First-principles data

Mg4Te3S (space group Amm2, no. 38)
functional: PET-MAD-S 1.6+D3(BJ) (machine-learned potential)
energy of formation: -1.15 eV/atom

AgSn4Sb5 (space group I4/mmm)
functional: LDA
density of states within about 0.2 eV of the Fermi level: 0.531 states/eV per atom

PdAgZn2 (110) (space group Fm-3m, no. 225), 4.3 Å film
functional: r2SCAN
work function: 4.22 eV

Ba2CrO3F (space group P4/nmm, no. 129)
functional: PBEsol
remark: without LO-TO splitting
top optical phonon: 620 cm-1